MACE-MPA-0 (machine-learned potential) run on HfZr2C (hafnium zirconium carbide) in Cmmm, #65 (remark: without LO-TO splitting) finished: top zone-centre optical mode = 469 cm⁻¹
r2SCAN+D3(BJ)-ATM run on Ag4Ge2S4TeSe in Cm, #8 finished: enthalpy of formation = -0.27 eV/atom
r2SCAN meta-GGA run on CsRb2MgBr5 (cesium rubidium magnesium bromide) in Immm, #71, (100)-plane biaxial strain: +0.75% finished: volume = 37.7 Å^3/atom
DFT (PBEsol) run on EuOH in R-3m (remark: without LO-TO splitting) finished: top zone-centre optical mode = 925 cm⁻¹
MACE-MPA-0 (machine-learned potential) run on Ru4NiPdAl4 in Amm2 (remark: without LO-TO splitting) finished: top zone-centre optical mode = 306 cm⁻¹
DFT (PBEsol) run on intermetallic CoPtNi4 in P2/m, #10 (remark: doubtful: it relaxed to a cell whose proportions differ from the given one's by over 8%) finished: volume = 11.3 Å^3/atom
DFT (PBEsol) run on WNbSiN in Pmm2 finished: enthalpy of formation = -0.36 eV/atom
MACE-MPA-0 (machine-learned potential) run on Ag4SiGeSe6 in Cm, #8 finished: Hill-averaged shear modulus G_H = 9.68 GPa, Hill Young's modulus E_H = 26.82 GPa, ν_H = 0.386, speed of sound (longitudinal, polycrystalline) = 3.127 km/s, transverse elastic wave velocity in the polycrystal = 1.350 km/s, elastic-constant Debye temperature T_D = 152.8 K
DFT-LDA run on PtSiO3 in C2/m, #12 finished: calculated bandgap energy = 1.00 eV
MACE-MPA-0 (machine-learned potential) run on CaCdOSe in P63mc finished: lowest optical phonon frequency at Γ (imaginary shown as negative) = 44.03 cm⁻¹
SevenNet-0+D3(BJ) (machine-learned potential) run on Lu2Ti2O7 (lutetium titanium oxide) in C2/m, #12 finished: volume = 14.1 Å^3/atom
AM05 run on Ru3PtGeSi3 in P4mm, #99 (remark: doubtful: it includes the strain energy of another functional's geometry) finished: enthalpy of formation = -0.51 eV/atom
HSE06 hybrid DFT run on intermetallic HfWPt4 in Pmmm, #47 finished: calculated bandgap energy = 0.00 eV
DFT-LDA run on Sc2HfCu in P4/mmm, -0.5% uniaxial strain along [001] finished: N(E) within ~0.2 eV of E_F = 1.002 states/eV per atom, Fermi-surface average of v_F = 2.867 10⁵ m/s
optB88-vdW run on Ba2CdO3 (barium cadmium oxide) in P-3m1, #164 finished: harmonic mean of the directional hole effective masses = 0.989 m₀
DFT-LDA run on Ga4Se3STe2 in Cm, #8 finished: volume = 26.6 Å^3/atom